{"compound": "Ca1 Na1 Sb1", "space_group": "F-43m", "method": "M05", "calculated band-gap energy [eV]": 3.4}
{"compound": "Mn2Co2Pt2AlGa", "space_group": "P-4m2", "system": "1 + 1 superlattice", "method": "PBEsol+DMFT", "calculated band-gap energy [eV]": 0.0}
{"compound": "Mn2FeIr2CoAlGa", "space_group": "Pmm2", "system": "1 + 1 superlattice", "method": "HISS", "magnetic moment [μ_B/atom]": 1.6}
{"compound": "NaCl-type strontium monoxide", "method": "HSE06", "calculated band-gap energy [eV]": 4.8, "lab value": "band gap = 5.8 eV"}
{"compound": "As2 S1 Te2", "system": "two-dimensional (2D) nanosheet, two layers, turned 180°, Te over S", "method": "rVV10", "ionization potential (IP) [eV]": 5.1}
{"compound": "Ir2 Sb2 Ta1 Y1", "space_group": "Pmn21", "method": "PBE0", "calculated band-gap energy [eV]": 2.2}
{"compound": "Ba1 Cl1 H1 O1", "space_group": "P63mc", "method": "r2SCAN", "cell volume per atom [Å3/atom]": 22}
{"compound": "Au3 In1 Pd1", "space_group": "P3m1", "method": "r2SCAN", "crystal density [g/cm³]": 13.64, "⟨d_NN⟩ [Å]": 2.699, "unit-cell parameter a [Å]": 4.494, "unit-cell parameter c [Å]": 5.653, "mean interatomic distance between palladium and its 11 nearest neighbouring atoms [Å]": 2.964}